Simulation summary

Task: estimate the r²SCAN result for a (100) slab of KNa<sub>2</sub>VO<sub>4</sub> [I-42m, no. 121] (5.7 Å film).
Answer: ionization potential 6.16 eV

Q: What does r²SCAN give for Au substituting for Al (next to 10 Al and 2 Mo) in MoAl5 [C2/c] (1 in 30)?
A: The density of states within about 0.4 eV of the Fermi level is 0.195 states/eV per atom.

Task: estimate the DFT-LDA result for Co-site Ag (Ag<sub>Co</sub>) in L12 TaCo<sub>3</sub> (1 in 24).
Answer: density of states within about 0.4 eV of the Fermi level 1.123 states/eV per atom

Q: What does r²SCAN+rVV10 give for CoCu2Al4 [C2/m]?
A: The density of states within about 0.2 eV of the Fermi level is 0.456 states/eV per atom.

Q: What does r²SCAN+rVV10 give for InGaSe<sub>3</sub> [Cmc2<sub>1</sub>, no. 36]?
A: The hole mass (harmonic mean over directions) is 0.621 m_e.

Task: estimate the GGA-PBEsol result for Rb<sub>2</sub>CaBr<sub>4</sub> [C2/m, no. 12].
Answer: bulk modulus 15 GPa

Q: What does GGA-PBEsol give for K<sub>2</sub>TlVSe<sub>4</sub> [I-42m, no. 121] (remark: doubtful)?
A: The hole mass (harmonic mean over directions) is 0.885 m_e.

Task: estimate the DFT-LDA result for PtSeTe [P-3m1, no. 164] (remark: doubtful: it includes the strain energy of another functional's geometry).
Answer: formation energy -0.38 eV per atom

Q: What does GGA-PBEsol give for Ca<sub>3</sub>TaN<sub>3</sub> [Cmcm, no. 63]?
A: The lowest optical phonon at the zone centre (negative if imaginary) is 36.91 cm⁻¹.

Q: What does r²SCAN give for Na<sub>2</sub>PdH<sub>6</sub> [Fm-3m, no. 225]?
A: The hole mass (harmonic mean over directions) is 1.004 m_e.

Task: estimate the HSE result for the (11-20) surface of Ba3Au [R-3m] (11.5 Å film).
Answer: density of states within about 0.2 eV of the Fermi level 1.002 states/eV per atom

Task: estimate the HSE result for a (110) slab of HfZn<sub>2</sub>Ga<sub>2</sub> [Cmcm, no. 63] (7.6 Å film) (remark: doubtful).
Answer: work function 3.92 eV

Q: What does r²SCAN give for the (001) surface of RhCu [I41/amd] (11.1 Å film)?
A: The density of states within about 0.2 eV of the Fermi level is 1.419 states/eV per atom.

Task: estimate the GGA-PBEsol result for a (100) slab of LaOsGe<sub>3</sub> [I4mm, no. 107] (17.7 Å film).
Answer: surface energy 1.31 J/m²

Q: What does r²SCAN+D3(BJ) give for a (110) slab of Hf<sub>4</sub>CuZn<sub>3</sub> [P4/mmm, no. 123] (6.8 Å film)?
A: The surface energy is 2.19 J/m².

Task: estimate the GGA-PBEsol result for a neutral Cu interstitial in MgMoO4 [Cmcm] (36-atom cell).
Answer: net spin moment of the cell 1 μB and largest spin moment on one atom 0.256 μB

Q: What does r²SCAN+rVV10 give for the (100) surface of YMnFeGe2 [I-4m2] (5.8 Å film)?
A: The density of states within about 0.2 eV of the Fermi level is 0.457 states/eV per atom, the spin polarisation near the Fermi level is 17.03 % and the largest spin moment on one atom is 3.750 μB.

Task: estimate the r²SCAN+SOC result for Cu substituting for Ag (next to 8 Ag and 4 Au) in AuAg2 [Fddd] (1 in 16) (remark: doubtful: it includes the strain energy of another functional's geometry).
Answer: substitution energy 0.31 eV

Task: estimate the optPBE-vdW result for a (100) slab of ordered Cs<sub>0.2</sub>Rb<sub>0.8</sub>F [C2/m, no. 12] (5.8 Å film) (remark: doubtful: it includes the strain energy of another functional's geometry).
Answer: surface energy 0.61 J/m²

Q: What does DSH give for Al2Ti2GeO9 [C2/m]?
A: The theoretical widest gap near the Fermi level is 5.277 eV and the theoretical gap between filled and empty levels is 5.277 eV.

Task: estimate the r²SCAN+D3(BJ) result for a two-dimensional crystal of Ti<sub>2</sub>CF<sub>2</sub> MXene (2 layers).
Answer: density of states within about 0.2 eV of the Fermi level 0.353 states/eV per atom

Q: What does r²SCAN+rVV10 give for Bi-site Hg (Hg<sub>Bi</sub>) (site 1 of 2) in GeBi<sub>4</sub>Te<sub>7</sub> [P-3m1, no. 164] (1 in 12)?
A: The substitution energy is 0.96 eV.

Q: What does MACE-MPA-0 (machine-learned potential) give for a (100) slab of ordered Mg<sub>0.5</sub>Zn<sub>0.5</sub>O [Pna2<sub>1</sub>, no. 33] (11.3 Å film)?
A: The surface energy is 1.09 J/m².

Q: What does GGA-PBEsol give for a (100)-oriented slab of HfWO<sub>4</sub> (about 10 Å thick ({110} on the underlying tetragonal axes), with S for the outermost O)?
A: The mean distance to the nearest neighbour is 2.045 Å, the height between the outermost atoms is 10.76 Å and the distance from a replaced site to the nearest atom of the rest of the film is 2.394 Å.

Task: estimate the HSE result for a (001) slab of NbRhNi<sub>2</sub> [Pmmn, no. 59] (4.6 Å film) (remark: doubtful: it includes the strain energy of another functional's geometry).
Answer: surface energy 2.77 J/m²

Q: What does MACE-MPA-0 (machine-learned potential) give for Ni<sub>6</sub>Co<sub>5</sub>Al [Immm, no. 71]?
A: The bulk modulus is 199 GPa.

Q: What does GGA-PBEsol give for a neutral Li-on-Ca antisite (Li<sub>Ca</sub>) in LiCa<sub>2</sub>NSe [P4/mmm, no. 123] (40-atom cell) (remark: doubtful)?
A: The net spin moment of the cell is 0.328 μB and the largest spin moment on one atom is 0.064 μB.

Q: What does GW (G₀W₀@HSE06) give for a neutral Li-on-Na antisite (Li<sub>Na</sub>) in NaLiMnS<sub>2</sub> [P1, no. 1] (30-atom cell)?
A: The theoretical widest gap near the Fermi level is 4.162 eV and the theoretical gap between filled and empty levels is 4.162 eV.

Q: What does MS-B86bl give for Te-site Bi (Bi<sub>Te</sub>) (site 4 of 6) in ordered Cd<sub>0.5</sub>Hg<sub>0.5</sub>Te [P3m1, no. 156] (1 in 24) (remark: doubtful: the moment doesn't fit the electron count, so bands are partly filled on this k-mesh)?
A: The net spin moment of the cell is 0.673 μB and the largest spin moment on one atom is 0.109 μB.

Task: estimate the OFR2 result for N-site S (S<sub>N</sub>) in Zr<sub>4</sub>N [Pm-3m, no. 221] (1 in 8).
Answer: density of states within about 0.4 eV of the Fermi level 0.840 states/eV per atom

Task: estimate the PET-OMat-S (machine-learned potential) result for Eu<sub>2</sub>ZnIn<sub>3</sub> [Cm, no. 8].
Answer: bulk modulus 40 GPa

Task: estimate the DFT-LDA result for a (101) slab of ScNi<sub>2</sub>Ge<sub>3</sub> [I4/mmm, no. 139] (7.7 Å film).
Answer: work function 4.66 eV